First-principles data

HfO2 (Pca21), Re on Hf's site | HSE06 (remark: spin-orbit coupling matters here, and is left out; less sure for a partly filled d or f shell; an unsure finite-size correction; the host's gap may be too narrow) | (3−/5−) charge transition level above the VBM 5.21 eV | (3−/5−) charge transition level below the CBM 0.88 eV